At the DFT code (LDA) level, Ge in Si(001) (strain +4%, Δμ_Br = −0.3 eV) shows a surface energy of 0.525 J/m², a mean surface stress of 0.319 N/m, a distance to a phase boundary of 0.81 eV and a segregation energy of -0.0431 eV. At the VASP (PBE) level, Ge in Si(001) (strain −3%, Δμ_Sb = −0.3 eV) shows a surface energy of 0.670 J/m², a clearing potential of -0.811 eV and a distance to a phase boundary of 0.51 eV. At the DFT code (LDA) level, Sb in Ge(001) (strain −1.5%, Δμ_As = −0.36 eV) shows a surface energy of 0.746 J/m², a clearing potential of -0.674 eV, a distance to a phase boundary of 0.31 eV and a segregation energy of -1.39 eV. According to r2SCAN, for its lowest face, Ba1 Cu1 Ge1 (Pnma, No. 62) has a surface energy of 0.54 J/m² and a work function of 2.28 eV.